InGaZnO<sub>4</sub> (amorphous, low density, 5.53 g/cm³), Zn atom (bonded to 4 O at 1.92 to 1.99 Å) (the lower in coupling of 2 such), non-defective cell, melt-quench realization 6 | r²SCAN (remark: such values missed their lab check; a learned potential made the glass) | ⁶⁷Zn quadrupole coupling C_Q (eQV_zz/h): -15.7 MHz | electric field gradient asymmetry parameter: 0.44